Computed values

[PBEsol on HSE06 geometries] α-quartz SiO₂ [P3₂21], vacancy–H defect pair (V_Si–Hᵢ), q = +1, S = 1, approximate C1 symmetry: total spin population on the H atoms = 0.01 electrons, total spin population on the O atoms = 1.99 electrons, total spin population on the Si atoms = 0.00 electrons
[DD-PBE0 on HSE06 geometries] Si₂N₂O [Cmc2₁], P–H defect pair (P_Si–Hᵢ), charge state +1, total spin 1/2, approximate point group C1 (remark: this charge is never the stable one): total spin population on the H atoms = 0.86 electrons, total spin population on the N atoms = 0.09 electrons, total spin population on the O atoms = 0.05 electrons, total spin population on the P atoms = 0.00 electrons, total spin population on the Si atoms = 0.00 electrons
[DD-PBE0 on HSE06 geometries] cubic In₂O₃, vacancy–H defect pair (V_In–Hᵢ), net charge -1, electron spin 1/2, host In site with 6 bonds to O averaging 2.19 Å, symmetry close to C1 (remark: this charge is never the stable one): total spin population on the H atoms = 0.00 electrons, total spin population on the In atoms = -0.02 electrons, total spin population on the O atoms = 1.02 electrons
[DD-PBE0 on HSE06 geometries] A-La₂O₃, vacancy–H defect pair (V_O–Hᵢ), q = -2, S = 3/2, O site with 4 La neighbors at an average distance of 2.39 Å, approximately C_3v symmetry (remark: the ground state is unsure): total spin population on the H atoms = 0.32 electrons, total spin population on the La atoms = 1.71 electrons, total spin population on the O atoms = 0.97 electrons
[r²SCAN on HSE06 geometries] baddeleyite-type HfO₂, H–N defect pair (Hᵢ–Nᵢ), charge state +1, total spin 1/2, approximate point group C1 (remark: this charge is never the stable one): total spin population on the H atoms = 0.03 electrons, total spin population on the Hf atoms = 0.00 electrons, total spin population on the N atoms = 0.61 electrons, total spin population on the O atoms = 0.35 electrons
[r²SCAN on HSE06 geometries] wurtzite ZnO [P63mc], vacancy of Zn next to interstitial H, charge 0, spin 1/2, about C1 symmetry: total spin population on the H atoms = 0.00 electrons, total spin population on the O atoms = 0.90 electrons, total spin population on the Zn atoms = 0.10 electrons
[PBEsol on HSE06 geometries] beta-Si₃N₄, H–H defect pair (Hᵢ–Hᵢ), Q = -1, S = 1/2, point group ~Cs (remark: this charge is never the stable one): total spin population on the H atoms = 0.00 electrons, total spin population on the N atoms = 0.37 electrons, total spin population on the Si atoms = 0.63 electrons
[r²SCAN on HSE06 geometries] rutile SnO2 [P42/mnm], N on O's site next to interstitial H, charge +1, spin 1/2, about Cs symmetry (remark: a lower, rearranged state exists): total spin population on the H atoms = 0.00 electrons, total spin population on the N atoms = 0.92 electrons, total spin population on the O atoms = 0.10 electrons, total spin population on the Sn atoms = -0.02 electrons